Simulation summary

Sn2Ni3Mn2 (space group P-4m2) | r2SCAN | magnetic moment per atom: 1.19 μB/atom
Ni4Th4Na (space group Pmmn) | r²SCAN+rVV10 | magnetic moment per atom: 0.08 μB/atom
Rh2Th (space group P6_3/mmc) | r2SCAN | magnetic moment per atom: 0.00 μB/atom
Nb5Si3 (space group I4/mcm) | r2SCAN | magnetic moment per atom: 0.00 μB/atom